First-principles data

Formula & Symmetry & Case & Functional & Length of lattice vector a [Å] & b [Å] & Lattice constant c [Å] & Density ρ [g/cm³] & Average nearest-neighbor distance [Å] & Shortest N nearest-neighbour distance [Å] \\
\hline
ScIn2AlN4 & Cmmm & at 1.5 GPa & HSE & 6.317 & 8.914 & 3.174 & 6.646 & 2.179 & 2.097 \\